Task: estimate the HSE06 result for oxygen interstitial near the heterointerface of an amorphous La2O3 film on amorphous SiO2 (3.2 Å into the amorphous La2O3 from interface 1, bonded to 4 La + 1 O at charge +2, bonded to 4 La at charge -2) (remark: one site in one model; a metastable level; includes a wider rearrangement of the stack; the defect moves or rebonds away from this site; not converged with the cell's size; its depth differs with its charge; this method missed its lab check; includes rebonding).
Answer: vertical CTL (-1 → 0) referenced to the VBM of a-La2O3 -0.22 eV, relaxation energy after the vertical transition from charge -1 to 0 2.23 eV and ΔQ between the relaxed geometries of charge states 0 and -1 32.1 amu^½ Å